r²SCAN ΔSCF on r²SCAN+rVV10 geometries run on 0.5 ML O(3-fold hollow)/Mo(110)-(2×1), S atom (bonded to 2 H, and to Mo of the surface) of intact adsorbed H2S, adsorbed at a surface density of 0.89 × 10¹⁴ per cm² (remark: not checked against measurements; at best metastable, as a reacted form is lower) finished: S 2p3/2 chemical shift from sulfur bonded to 2 H in the free H2S molecule, vacuum-referenced by adding the adsorbate-free surface's work function = -0.97 eV, initial-state (IS) shift of the S 2p3/2 core-electron binding energy from that of S attached to 2 H in gaseous H2S, corrected by adding the adsorbate-free surface's work function = 2.31 eV, S 2p3/2 binding-energy shift due to final-state effects, relative to sulfur bonded to 2 hydrogen atoms in gaseous H2S, after adding the work function of the surface without adsorbates = -3.28 eV
HSE06 ΔSCF on r²SCAN+rVV10 geometries run on (-111)-oriented monoclinic HfO2 after surface hydroxylation (2.3 × 10¹⁴ terminal and 2.3 × 10¹⁴ bridging OH groups/cm²), S atom (in CH3O3S; bonded to 3 O and C) of reacted MeSO3H (split into CH3O3S (on Hf) and H (on O)), adsorbed at a surface density of 0.76 × 10¹⁴ per cm² (remark: not checked against measurements; other products may be lower) finished: S 2p3/2 BE shift relative to S coordinated to 3 O and one C in methanesulfonic acid (MSA) vapor = -1.48 eV
PBEsol ΔSCF on r²SCAN+rVV10 geometries run on bare Ir(111), S atom (bonded to 4 F, and to Ir of the surface) of intact adsorbed SF4, coverage 0.98 per nm² (remark: not checked against measurements; at best metastable, as a reacted form is lower) finished: S 2p3/2 chemical shift from sulfur bonded to 4 F in the free SF4 molecule, vacuum-referenced by adding the adsorbate-free surface's work function = -3.31 eV
PBEsol ΔSCF on r²SCAN+rVV10 geometries run on amorphous Al2O3 with 7.2 OH per nm², S atom (bonded to O and Al of the surface; accepting an H bond from O) of reacted atomic S (turned into HOS (with OH from the slab, on Al)), coverage 0.90 per nm² (remark: not checked against measurements; one small patch, and a learned potential made the glass; the surface is metastable, as it has a lower form; other products may be lower; less sure, as electrons probably drifted into a level that the hole pulls down) finished: S 2p3/2 BE shift from S with 2 bonded H neighbors in H2S vapor = -1.80 eV
RPBE ΔSCF on r²SCAN+rVV10 geometries run on bare Ru(0001), S atom (bonded to H and C, and to 2 Ru of the surface) of intact adsorbed BuSH, coverage 0.99 per nm² (remark: not checked against measurements; at best metastable, as a reacted form is lower) finished: core-level S 2p3/2 binding-energy shift (relative to S bonded to H and C in gaseous BuSH, after adding the adsorbate-free surface's work function) = -0.16 eV
RPBE ΔSCF on r²SCAN+rVV10 geometries run on pristine NiAl (110) facet, S atom (bonded to 2 Ni and 2 Al of the surface) of reacted SF4 (split into S (on Al and Ni), 2 × F (on Al and Ni) and 2 × F (on Al)), adsorbed at a surface density of 1.08 × 10¹⁴ per cm² (remark: not checked against measurements; other products may be lower) finished: S 2p3/2 chemical shift from sulfur bonded to 4 F in the free SF4 molecule, vacuum-referenced by adding the adsorbate-free surface's work function = -10.92 eV
r²SCAN ΔSCF on r²SCAN+rVV10 geometries run on chlorine-passivated Si(100)-2×1 surface with a single Cl on every dimer atom, S atom (in O2S; bonded to 2 O, and to Si of the surface) of reacted SO2 (inserted into a surface Si-Si bond), adsorbed at a surface density of 0.85 × 10¹⁴ per cm² (remark: not checked against measurements; other products may be lower; less sure, as electrons probably drifted into a level that the hole pulls down) finished: S 2p3/2 BE shift from S with 2 bonded O neighbors in SO2 vapor = -3.82 eV, final-state contribution to the S 2p3/2 core-level shift relative to S bonded to 2 O in gas-phase SO2 = -3.47 eV
PBEsol ΔSCF on r²SCAN+rVV10 geometries run on pristine RuAl (110) facet, S atom (bonded to H and C, and to 2 Ru of the surface) of intact adsorbed MeSH, adsorbed at a surface density of 1.00 × 10¹⁴ per cm² (remark: not checked against measurements; at best metastable, as a reacted form is lower) finished: core-level S 2p3/2 binding-energy shift (relative to S bonded to H and C in gaseous MeSH, after adding the adsorbate-free surface's work function) = -0.51 eV
HSE06 ΔSCF on r²SCAN+rVV10 geometries run on dried amorphous SiO2, with strained, exposed Si and 1.4 free OH per nm², S atom (bonded to H and C, and to Si of the surface) of intact adsorbed BuSH, coverage 0.69 per nm² (remark: not checked against measurements; one small patch, and a learned potential made the glass; the surface is metastable, as it has a lower form) finished: core-level S 2p3/2 binding-energy shift (relative to S bonded to H and C in gaseous BuSH) = 1.81 eV
RPBE ΔSCF on r²SCAN+rVV10 geometries run on pristine Cu(111), S atom (bonded to 3 Cu of the surface) of reacted COS (split into CO (on Cu) and S (on Cu)), adsorbed at a surface density of 1.14 × 10¹⁴ per cm² (remark: not checked against measurements; other products may be lower) finished: S 2p3/2 binding energy plus the adsorbate-free surface's work function minus the 2p3/2 binding energy of S bonded to C in gaseous COS = -5.24 eV
RPBE ΔSCF on r²SCAN+rVV10 geometries run on pristine NiSi(010) in the Pnma setting with b as the smallest lattice parameter, S atom (bonded to H and C, and to Ni of the surface) of intact adsorbed MeSH, adsorbed at a surface density of 0.89 × 10¹⁴ per cm² (remark: not checked against measurements; the thin slab distorts; the surface is metastable, as it has a lower form; at best metastable, as a reacted form is lower) finished: core-level S 2p3/2 binding-energy shift (relative to S bonded to H and C in gaseous MeSH, after adding the adsorbate-free surface's work function) = -1.05 eV
PBEsol ΔSCF on r²SCAN+rVV10 geometries run on TiN(111) covered by 2/3 ML O + 1/3 ML OH, both on the N sites that continue the bulk lattice, S atom (in F4S, which has no bond to the surface; bonded to 4 F) of reacted SF6 (split into F4S (with no bond to the surface) and 2 × F (on Ti)), adsorbed at a surface density of 1.08 × 10¹⁴ per cm² (remark: not checked against measurements; an idealized termination; other products may be lower; a charge-transfer final state, so the main line may lie higher) finished: S 2p3/2 chemical shift from sulfur bonded to 6 F in the free SF6 molecule, vacuum-referenced by adding the adsorbate-free surface's work function = -7.87 eV
r²SCAN ΔSCF on r²SCAN+rVV10 geometries run on OH-terminated m-ZrO2(-111) (4.5 bridging OH nm⁻²), S atom (in C6H5S; bonded to C, and to Zr of the surface; accepting an H bond from O) of reacted PhSH (split into C6H5S (on Zr) and H (on O)), adsorbed at a surface density of 0.75 × 10¹⁴ per cm² (remark: not checked against measurements; other products may be lower) finished: core-level S 2p3/2 binding-energy shift (relative to S bonded to H and C in gaseous PhSH) = -3.33 eV, initial-state part of the S 2p3/2 shift (relative to S bonded to H and C in gaseous PhSH) = -1.52 eV, final-state (screening) part of the S 2p3/2 shift (relative to S bonded to H and C in gaseous PhSH) = -1.81 eV